DFT results

[r2SCAN-D4//ωB97X-D3(BJ)] B(NH₂)(g) + e⁻ → B(g) + NH₂⁻(g) (remark: not checked against measurements): thermodynamic energy threshold E_thr at 0 K = 4.89 eV